crystal, space group, functional, result
Ti3SeBr4Cl3, P3, r2SCAN+U+rVV10 shifted to the HSE06 gap, refractive index at long wavelengths 2.18; electronic permittivity 4.73; refractive index at 589 nm 2.38; birefringence at long wavelengths 0.135; birefringence at 589 nm 0.249; onset of direct absorption at 1 per μm 2.38 eV
TlLi5O4, P4_2/nmc, r2SCAN shifted to the HSE06 gap, refractive index at long wavelengths 1.88; electronic permittivity 3.55; refractive index at 589 nm 1.96; birefringence at long wavelengths 0.016; birefringence at 589 nm 0.018; Abbe number 15
Ba5OS4, I4, r2SCAN+rVV10 shifted to the HSE06 gap, refractive index at long wavelengths 2.09; electronic permittivity 4.35; refractive index at 589 nm 2.18; birefringence at long wavelengths 0.010; birefringence at 589 nm 0.010; Abbe number 15
NpInBa2O6, Fm-3m, r2SCAN shifted to the HSE06 gap, refractive index at long wavelengths 1.99; electronic permittivity 3.96; refractive index at 589 nm 2.03; Abbe number 34; onset of direct absorption at 1 per μm 3.18 eV; computed onset above band gap 0.26 eV
SnNiLi2O4, I-4m2, r2SCAN+U shifted to the HSE06 gap, refractive index at long wavelengths 1.94; electronic permittivity 3.78; refractive index at 589 nm 1.99; birefringence at long wavelengths 0.011; birefringence at 589 nm 0.007; Abbe number 31
BiCa2At, R-3m, r2SCAN+rVV10 shifted to the HSE06 gap, refractive index at long wavelengths 2.73; electronic permittivity 7.47; refractive index at 589 nm 3.40; birefringence at long wavelengths 0.039; birefringence at 589 nm 0.115; onset of direct absorption at 1 per μm 1.49 eV
BaSn2Cl6, C2/m, r2SCAN+rVV10 shifted to the HSE06 gap, refractive index at long wavelengths 1.99; electronic permittivity 3.98; refractive index at 589 nm 2.07; birefringence at long wavelengths 0.158; birefringence at 589 nm 0.204; Abbe number 17
HgBiCsBr6, P312, r2SCAN+rVV10 shifted to the HSE06 gap, refractive index at long wavelengths 1.95; electronic permittivity 3.79; refractive index at 589 nm 2.03; birefringence at long wavelengths 0.019; birefringence at 589 nm 0.027; Abbe number 16